First-principles data

reaction MoO2(acac)* → MoO(acac)* + O* on Mo(111), acac: acetylacetonate by optB88-vdW//rev-vdW-DF2 (remark: the same calculation in rev-vdW-DF2 missed its lab check) -> intrinsic activation energy of the surface step, from the adsorbed reactant 0.78 eV
MgCp2 adsorbed on Si(100)-(2×1), with one H on each dimer atom, non-dissociative adsorption, θ = 0.85 nm⁻² by r2SCAN+rVV10 -> E_def(surface) 0.00 eV, energy cost of distorting the adsorbate from its free geometry to its adsorbed geometry 0.00 eV, E_int between the deformed adsorbate and surface -0.47 eV, E_ads,nl (nonlocal dispersion part of the adsorption energy) -0.39 eV
SiH4 on clean TiC(100), non-dissociative adsorption, θ = 0.82 nm⁻² by vdW-DF2 (remark: at best metastable, as a reacted form is lower in r2SCAN+rVV10) -> shortest Si(adsorbate)-C(surface) bond length 1.88 Å
pseudomorphic nickel on silver (110) by GGA-PBEsol (remark: the same calculation in r2SCAN+rVV10 missed its lab check on wetting; two layers have merged into one denser, buckled layer) -> ΔEf (ML 2) per atom vs. unstrained bulk metal 0.62 eV, ΔEf (ML 3) per atom vs. unstrained bulk metal -0.07 eV
second transition state in the aqueous cleavage of the Si-Ge bond of Si(GeH3)(OH)2-GeH3 (a cluster model of SiGe) by acid hydrolysis with H3O⁺, 3 further explicit waters, etchant at 1 mol/L, direct path with no adduct; at this point: 2 H transfers by B3LYP-D4/C-PCM -> silicon–germanium separation along the bond to the leaving group 4.146 Å, magnitude of the imaginary vibrational frequency 916 cm^-1
CH3CH2CH2C* → CH3CH2CHC* + H* on Al/Sc-terminated Al3Sc(111) by RPBE//rev-vdW-DF2 (remark: not checked against measurements) -> ΔE of reaction with adsorbates at infinite separation -0.26 eV
the gas-phase dissociation CuBr → Cu + Br by r2SCAN-D4//ωB97X-D3(BJ) (remark: not checked against measurements; includes a large, rough spin-orbit shift) -> bond dissociation energy (BDE) at 0 K 3.33 eV
bare W(110), tetrakis(dimethylamido)hafnium adsorbed on a full inhibitor layer of CF3COOH (bound by CF3COOH → C2OF3* + O* + ½ H2; 3.4 per nm²), 1.48 nm² cell by transition-state theory on rev-vdW-DF2//r2SCAN+rVV10 (remark: not checked against measurements; the adsorbed precursor is ionized, so this holds only at about one per cell; with estimated vibrations) -> Arrhenius E_des for intact molecular desorption at 250 °C 0.99 eV, log10 of the rate constant for non-dissociative desorption in s⁻¹ at 150 °C 7.3, log10 of the rate constant for non-dissociative desorption in s⁻¹ at 250 °C 9.6, log10 of the rate constant for non-dissociative desorption in s⁻¹ at 350 °C 11.1
gas-phase reaction AsH2(iBu) → AsH + isobutane by transition-state theory on CCSD(T)//PBE0-D3(BJ) (remark: not checked against measurements; the products need a change of spin) -> log10(k∞/s⁻¹) at 200 °C -9.1, log10(k∞/s⁻¹) at 300 °C -5.2, log10(k∞/s⁻¹) at 400 °C -2.4
monoclinic HfO2, O_i center, spin state with total moment 0 μB for defect charge 0 and 1 μB for defect charge -1 by HISS (remark: a lower electronic state was found; one charge is never the lowest (negative U); one vibration describes it poorly; the host also self-traps holes; from an extrapolated curve; such barriers missed their lab check, and real ones can be far lower) -> Marcus hole-capture barrier, q = -1 0.01 eV
amorphous In-Ga-Zn oxide (In:Ga:Zn = 2:1:1), O atom (bonded to 4 In at 2.08 to 2.60 Å), defect-free, quenched sample 7 by r²SCAN (remark: such values missed their lab check; a learned potential made the glass) -> ¹⁷O quadrupole coupling constant (C_Q) 3.67 MHz, η (EFG) 0.47
cubic diamond (C), Cl_C center, q = +2, spin S = 1/2 by HSE (remark: from a small supercell, whose images affect the defect strongly; the force constants are rough) -> k_stretch(Cl–C) for the 3 nearest C atoms 11.2 eV/Å², k_stretch(Cl–C) for the 4th nearest C 13.6 eV/Å²
α-AlF3(01-12) at its fivefold site, reaction AlBr* + 2 F* → Al vacancy + AlF2Br(g) at a top Al atom (originally bonded to 5 F), 1.92 nm² cell by RPBE//r2SCAN+rVV10 (remark: not checked against measurements; a state may be metastable) -> etch product desorption energy 2.19 eV
amorphous InGaZnO4 with a low mass density of 5.24 g cm⁻³, Ga atom (neighbours O at 1.81, 1.83, 1.84 and 1.87 Å; nearest metal Zn at 2.71 Å), melt-quench model no. 4, without defects by LAK ΔSCF on r2SCAN geometries (remark: not checked against measurements; a learned potential made the glass) -> Ga 2p chemical shift in binding energy, referenced to the average of all Ga sites in the defect-free film -0.01 eV
gas-phase reaction Sc(NMe2)3 → ScH(NMe2)2 + MeN=CH2 by transition-state theory on ωB97M(2)//PBE0-D3(BJ) (remark: not checked against measurements; the saddle lies below the separated products) -> log10(k∞/s⁻¹) at 200 °C -2.3, log10(k∞/s⁻¹) at 300 °C 1.5, log10(k∞/s⁻¹) at 400 °C 4.1
hexagonal Ti5Si3 [P63/mcm], Zn impurity, element-rich limits at μi = μi(pure element) or where a vacancy formation energy reaches zero, other compounds neglected by optB86b-vdW on r2SCAN geometries (remark: the same calculation in r2SCAN missed its lab check) -> Ti-rich equilibrium activation enthalpy of diffusion via V_Ti, with its most stable site as the zero of energy 7.04 eV, activation energy for Ti-vacancy-mediated diffusion at equilibrium under Si-rich conditions, referenced to the most stable site 3.79 eV